We ran PBEsol ΔSCF on r²SCAN+rVV10 geometries on a surface Hf atom (bonded to 6 O, and to N of the adsorbate; 1.6 Å below the adsorbate-free surface's top heavy atom) beside intact adsorbed pyridine on hydroxylated (-111) face of monoclinic-phase HfO2 bearing 2.3 terminal and 2.3 bridging OH groups per square nanometer (coverage 0.76 × 10¹⁴ cm⁻²) (remark: its lab check passed, but had no case like this; its calibration, in a metal, may not carry over; less sure for a transition metal in a compound) and found that its Hf 4f7/2 core-electron binding energy (CEBE) from the adsorbate-free substrate's vacuum level on a scale anchored to one measured line is 21.16 eV. When a Hf atom (in a molecule with no bond to the surface; bonded to 3 N and 5 C) of intact adsorbed HfCp(NMe2)3 on am-SiO2 with a surface concentration of 4.1 Si-CH3 moieties per nm² (coverage 0.69 × 10¹⁴ cm⁻²) is calculated with HSE06 ΔSCF on r²SCAN+rVV10 geometries (remark: its lab check passed, but had no case like this; one small patch, and a learned potential made the glass; its calibration, in a metal, may not carry over; less sure for a transition metal in a compound), the Hf 4f7/2 core-electron binding energy (CEBE) from the adsorbate-free substrate's vacuum level on a scale anchored to one measured line is 19.77 eV. When a Hf atom (in C6H18HfN3; bonded to 3 N, and to O of the surface) of the adsorbed product of the step O-H* + Hf(NMe2)4 → O-Hf(NMe2)3* + HNMe2 on (0001) face of beta-Si3N4 bearing 6.0 OH and 6.0 NH species per square nanometre (coverage 0.67 × 10¹⁴ cm⁻²) is calculated with r²SCAN ΔSCF on r²SCAN+rVV10 geometries (remark: its lab check passed, but had no case like this; the surface is metastable, as it has a lower form; its calibration, in a metal, may not carry over; the product may have lower forms; less sure for a transition metal in a compound), the Hf 4f7/2 core-electron binding energy (CEBE) from the adsorbate-free substrate's vacuum level on a scale anchored to one measured line is 20.80 eV.